First-principles data

DFT (PBEsol) gives Cu2MnAl Heusler alloy [Fm-3m] an intrinsic resistivity at 300 K of 6 μΩ cm. When Cu2MnAl (Fm-3m) is measured, the resistivity is 7 μΩ cm (Heusler).